Computed values

Cu6PtPdCd3Mg (R3m) by BEEF-vdW (remark: doubtful: it includes the strain energy of another functional's geometry) -> energy of mixing ΔE_mix (reference states: Mg4PdPtCu6 and Cd4PdPtCu6, both in space group R-3m) -12.87 meV/atom